With r²SCAN+rVV10, we obtain for C4LaNi2Y (Pmm2, #25) (periodic 2/2 multilayer) a formation energy per atom of -0.42 eV/atom. Calculations on MoS2Se2Ti2W (P3m1, #156) (periodic 1/1 multilayer) with GGA-PBEsol yield a formation energy per atom of -0.74 eV/atom. With r²SCAN, we obtain for AlAs2GaIn2Sb2 (Pmm2, #25) (periodic 2/2 multilayer) a formation energy per atom of -0.31 eV/atom. With SevenNet-0 (machine-learned potential), we obtain for AsIn4PSb2 (Pm, #6) (periodic 1/1 multilayer) a formation energy per atom of -0.14 eV/atom. With GGA-PBE, we obtain for Co2FeMnNi2Pt2 (Pmmm, #47) (periodic 1/1 multilayer) a formation energy per atom of -0.15 eV/atom. With GGA-PBEsol, we obtain for AlC2CdNi6 (P4/mmm, #123) (periodic 2/2 multilayer) a formation energy per atom of -0.16 eV/atom. With r²SCAN, we obtain for Cd4SSe2Te (Pmmm, #47) a formation energy per atom of -0.58 eV/atom. With GGA-PBE, we obtain for PbMgSe2 (P63mc) (remark: doubtful: it includes the strain energy of another functional's geometry) a formation energy per atom of -0.78 eV/atom. With rSCAN, we obtain for CoGe4Ni (P4/mmm, #123) (remark: doubtful: it includes the strain energy of another functional's geometry) a formation energy per atom of -0.09 eV/atom. Calculations on BInP2 (P-4m2) with MS2 yield a formation energy per atom of 0.02 eV/atom. With GGA-PBEsol, we obtain for LuO3Y (P3m1, #156) (remark: doubtful: it includes the strain energy of another functional's geometry) a formation energy per atom of -3.69 eV/atom. With GGA-PBE, we obtain for CdHgSSe (P222, #16) (periodic 2/2 multilayer) a formation energy per atom of -0.39 eV/atom. Calculations on Ruddlesden–Popper Li2O7SrTa2 (I4/mmm, #139) with LDA (remark: doubtful: it includes the strain energy of another functional's geometry) yield a formation energy per atom of -3.13 eV/atom. Calculations on C2Nb2STa2Te (Pmm2, #25) (periodic 1/1 multilayer) with GGA-PBE yield a formation energy per atom of -0.31 eV/atom. Calculations on HgZnSeS (P3m1) with GGA-PBEsol yield a formation energy per atom of -0.44 eV/atom. With MACE-MPA-0 (machine-learned potential), we obtain for cubic SrZrO3 (Pm-3m) a formation energy per atom of -3.35 eV/atom. Experimentally, SrZrO3 (Pnma) has a formation enthalpy of -1767.3 kJ/mol (298 K).